First-principles data

According to HSE06, Ga_Hf–Hᵢ in ordered Hf₀.₅Zr₀.₅O₂ (Pc) (polar orthorhombic phase, Hf and Zr in alternate (001) planes, charge -1, spin 1/2, about C1 symmetry, nucleus: O with 1 Hf at 1.98 Å and 1 Zr at 2.04 Å, 2.47 Å from the atom with the most spin) (remark: this charge is never the stable one) has a net p spin on the atom (in its PAW sphere) of 0.025 electrons.